Task: estimate the hybrid DFT (HSE06) result for Zr₂BaAs₂ [I4/mmm].
Answer: volume per atom 26.6 A^3/atom

Task: estimate the DFT (r2SCAN) result for WNbCSn [P6̄m2].
Answer: basal-plane ρe-ph at 300 K 39.98 μΩ cm, phonon-limited resistivity along the c axis at 300 K 74.78 μΩ cm, electron-phonon coupling constant λ 0.996 and electron mean free path (EMFP) at 300 K 2.520 nm

Q: What does WC give for Sr₂SeH₂ [P3̄m1]?
A: The me* is 0.55 mₑ.

Q: What does r²SCAN+D3(BJ) give for Zr₃S₄Te₂ [P3m1] ((0001) in-plane biaxial strain of -2%)?
A: The lattice parameter along the a axis is 3.687 angstrom, the unit-cell parameter c is 18.77 angstrom, the D_calc is 4.936 g/cm^3, the mean NN distance is 2.622 angstrom, the shortest Te–X distance (X in the first shell) is 2.891 angstrom and the longest Te–neighbour distance in the first coordination sphere is 2.893 angstrom.

Task: estimate the DFT (PBEsol) result for Ru4NiPd3P4 [P-43m].
Answer: lowest zone-center optical phonon frequency (negative if imaginary) 92.93 cm^-1

Q: What does hybrid DFT (HSE06) give for Ba2RuH6 [Fm-3m] (remark: doubtful: it includes the strain energy of another functional's geometry)?
A: The ΔHf is -0.69 eV atom⁻¹.

Task: estimate the WC result for TaCrBa₂O₆ [Fm3̄m] (remark: not the ground state).
Answer: computed bandgap 0.99 eV

Task: estimate the HSE12s result for ZnSrBaGe [Amm2].
Answer: average DOS within approximately ±0.2 eV of the Fermi level 0.514 states/eV per atom and ⟨vF⟩ 2.284 10⁵ m/s

Task: estimate the DFT (PBEsol) result for CdZn₂MgTe₄ [Pm] (remark: doubtful).
Answer: ε∞ (isotropic average) 8.147 and n∞ (orientational average) 2.854

Q: What does DFT (r2SCAN) give for SnCaNa₂STe₃ [Cm] (ε_biax = +3% in the (100) plane, all other strains zero)?
A: The εs is 7.1.

Task: estimate the PET-OMat-S (machine-learned potential) result for Sn₂Pb₃SeTe₄ [R3̄m] ((112̄0) in-plane biaxial strain of -0.8%).
Answer: total energy per atom referenced to zero strain 0.901 meV per atom and mean in-plane normal stress in the tension-positive convention -0.564 GPa

Q: What does SevenNet-l3i5 (machine-learned potential) give for Zn₂HgCdTe₄ [P4̄m2] (remark: without LO-TO splitting)?
A: The ω_max(Γ) is 172 cm^-1.